First-principles data

freestanding (111)-oriented Hf0.5Zr0.5O2 thin film 10 cation layers thick, cut from the ferroelectric orthorhombic Pca2_1 phase, polar direction c, Hf/Zr/Hf/Zr plane sequence, per 45 Å² cell the positive face gains 1 F⁻ and the negative face has as many O replaced with F
functional: r2SCAN+rVV10
remark: not checked against measurements
⟨dM–O⟩ for μ_4-O at the negative polar surface: 2.18 angstrom
average net Bader charge of O with 4 cation neighbors at the P− surface: -1.33 e